DFT results

aqueous Ge-O scission with H3PO4 as the etching species (Ge(OH)2F-OSiH3 cluster for SiGe oxide), 3 additional explicit waters, etchant concentration 1 mol/L, associative mechanism, alternative to the lowest-energy path located / LC-ωPBE-D3(BJ)/SMD//B3LYP-D4 (remark: this method missed its lab check) / Δ‡G at 25 °C (greatest increase from the reactants or any preceding local minimum) 51.2 kJ/mol
the aqueous cleavage of the Si-O bond of SiF2-O in the ring SiF2O(SiH2O)2 (a cluster model of strained SiO2) by H3PO4, 3 further explicit waters, etchant at 1 mol/L, associative path / r2SCAN-D4/SMD//B3LYP-D4 (remark: this method missed its lab check) / Δ‡G at 25 °C (greatest increase from the reactants or any preceding local minimum) 42.3 kJ/mol / per-bond log10 TST rate (rate in s⁻¹) for 1 M etchant at T = 25 °C 5.4
neutral Ge–O bond hydrolysis in Ge(OGeH3)(OH)2–OGeH3 (GeO2 cluster model) in water, associative mechanism in pure water, 3 extra explicit H2O, alternative to the lowest-energy path found / ωB97M-V/SMD//B3LYP-D4 (remark: this method missed its lab check) / Δ‡G at 25 °C (greatest increase from the reactants or any preceding local minimum) 68.1 kJ/mol
aqueous cleavage of the Ga-O bond of Ga(OH)2(H2O)-OSn(OH)3 (a cluster model of an oxide of In, Ga, Zn or Sn, such as IGZO or ITO) by HF2⁻, 3 additional explicit water molecules, 1 M etchant, pathway in which the metal first binds the incoming group / PBE0-D3(BJ)/SMD//B3LYP-D4 (remark: this method missed its lab check; the metal has fewer neighbors than in many solids, so may react far more easily than its film; the metal may hold too few waters; ωB97M-V's barriers on metals are below measured ones; forms with a further bridge, which can be much lower, were left out) / Δ‡G at 25 °C (greatest increase from the reactants or any preceding local minimum) 16.6 kJ/mol / per-bond log10 TST rate (rate in s⁻¹) for 1 M etchant at T = 25 °C 9.9